First-principles data

r2SCAN run on rhombohedral La2Mg2Al15 (#166) finished: magnitude of the Mg quadrupole coupling constant = 0.296 MHz, highest Mg NQR frequency = 0.089 MHz
r2SCAN run on orthorhombic HfTaCo (#46) finished: optical dielectric constant (real part, 633 nm) = -3.1, imaginary permittivity ε″ at 633 nm = 27
r2SCAN run on trigonal NiRhZn (#164) finished: interband imaginary permittivity ε″ at 3 eV = 13, interband imaginary permittivity ε″ at 5 eV = 6.3
r2SCAN run on hexagonal ZnGa11 (#191) finished: volume-specific absorption cross-section σ_abs/V of a small sphere in H₂O (400–700 nm) = 1.7 μm²/μm³, volume-specific absorption cross-section σ_abs/V of a small sphere in H₂O (700–1350 nm) = 0.46 μm²/μm³
r2SCAN run on orthorhombic MgZn2S3 (#36) finished: B/G ratio = 2.49, longitudinal speed of sound = 5.70 km/s, transverse acoustic velocity = 2.92 km/s, average sound speed v_avg = 3.27 km/s, Debye temperature θD = 355 K, minimum phonon thermal conductivity = 0.85 W/m-K
HSE06 run on YO (Pmmn) finished: computed minimum direct band gap = 0.76 eV
r2SCAN run on monoclinic LiBe2AsH2 (#11) finished: me* (DOS) = 1.5 mₑ, conduction band effective density of states Nc at 300 K = 4.7e+19 per cm³, energy difference between the first and second conduction bands = 0.24 eV, mh = 0.96 mₑ, effective hole mass for density of states calculations = 1.2 mₑ, effective DOS Nv (T = 300 K) = 3.2e+19 per cm³
r2SCAN run on Hf2WPd (P4/mmm) finished: stiffness coefficient c11 = 253 GPa, stiffness coefficient c12 = 148 GPa, stiffness coefficient c13 = 125 GPa, stiffness coefficient c33 = 235 GPa, stiffness coefficient c44 = 66.2 GPa, stiffness coefficient c66 = 69.2 GPa